DFT results

4-atom gold nucleus on clean TiN(111) (Ti-terminated), best structure from the search, no reaction with the substrate
functional: RPBE
remark: the same calculation in r2SCAN+rVV10 missed its lab check; the slab's magnetism may be an artefact
E_form per atom (vs. bulk metal): -1.12 eV
binding energy per atom relative to free atoms (positive = bound): 3.57 eV
fragmentation energy into adsorbed clusters of 2 and 2 atoms: -0.01 eV

a 6-atom Ag cluster on bare Si(100), with buckled dimers (p(2×2)), lowest form found, unreacted with the surface
functional: PBEsol
remark: the same calculation in r2SCAN+rVV10 missed its lab check
E_form per atom (vs. bulk metal): 0.17 eV
binding energy per atom relative to free atoms (positive = bound): 2.92 eV
fragmentation energy into adsorbed clusters of 4 and 2 atoms: 0.64 eV
fragmentation energy into adsorbed clusters of 3 and 3 atoms: 1.16 eV

a 2-atom Ta cluster on a free monolayer of MoS2, with one top S in 16 missing, lowest form found, unreacted with the surface
functional: r²SCAN+rVV10
remark: this method missed its lab check; rests on an intact structure that is metastable against reacting with the surface; the flat form isn't level
E_form per atom (vs. bulk metal): 2.54 eV
binding energy per atom relative to free atoms (positive = bound): 5.77 eV

a 4-atom Mo cluster on α-cristobalite SiO2(101) with 4.9 Si-CH3 per nm², lowest form found, unreacted with the surface
functional: r²SCAN+rVV10
remark: this method missed its lab check
E_form per atom (vs. bulk metal): 3.77 eV
binding energy per atom relative to free atoms (positive = bound): 2.22 eV

Cu_6/β-Si3N4(10-10) with surface NH2 and NH densities of 4.5 and 4.5 nm⁻², respectively, best structure from the search, no reaction with the substrate
functional: PBEsol
remark: the same calculation in r2SCAN+rVV10 missed its lab check
E_form per atom (vs. bulk metal): 1.39 eV
binding energy per atom relative to free atoms (positive = bound): 2.68 eV
fragmentation energy into adsorbed clusters of 4 and 2 atoms: 1.83 eV
fragmentation energy into adsorbed clusters of 3 and 3 atoms: 2.35 eV

Co 3-mer on clean Ge(100) reconstructed p(2×2) with buckled dimers, putative global minimum, including any reaction with the surface
functional: PBEsol
remark: the same calculation in r2SCAN+rVV10 missed its lab check; may include a change of the surface itself; an atom lies within the surface; it reacts with the surface, and a lower structure may well be missing
E_form per atom (vs. bulk metal): 0.44 eV
binding energy per atom relative to free atoms (positive = bound): 5.38 eV

homoepitaxial Co cluster of 5 atoms on Co(0001), best structure from the search, no reaction with the substrate
functional: r²SCAN+rVV10
remark: this method missed its lab check; the reference is hcp Co, though this method puts fcc lower
E_form per atom (vs. bulk metal): 0.62 eV

cluster of 6 tungsten atoms on an octahedrally coordinated (1T) PtSe2 monolayer, best structure from the search, no reaction with the substrate
functional: rev-vdW-DF2
remark: the same calculation in r2SCAN+rVV10 missed its lab check; a larger cell may hold a lower, longer shape; rests on an intact structure that is metastable against reacting with the surface
E_form per atom (vs. bulk metal): 2.82 eV
binding energy per atom relative to free atoms (positive = bound): 5.91 eV
fragmentation energy into adsorbed clusters of 4 and 2 atoms: 5.88 eV
fragmentation energy into adsorbed clusters of 3 and 3 atoms: 5.50 eV

4-atom Ru cluster on the bare m-HfO2(-111) surface, best structure from the search, no reaction with the substrate
functional: rev-vdW-DF2
remark: the same calculation in r2SCAN+rVV10 missed its lab check
E_form per atom (vs. bulk metal): 2.73 eV
binding energy per atom relative to free atoms (positive = bound): 4.43 eV
fragmentation energy into adsorbed clusters of 2 and 2 atoms: 2.70 eV

copper cluster (n = 6) on a bare InP(110) substrate, best structure from the search, no reaction with the substrate
functional: rev-vdW-DF2
remark: the same calculation in r2SCAN+rVV10 missed its lab check; may include a change of the surface itself; an atom lies within the surface; rests on an intact structure that is metastable against reacting with the surface
E_form per atom (vs. bulk metal): 0.73 eV
binding energy per atom relative to free atoms (positive = bound): 2.87 eV
fragmentation energy into adsorbed clusters of 4 and 2 atoms: -0.02 eV
fragmentation energy into adsorbed clusters of 3 and 3 atoms: 0.58 eV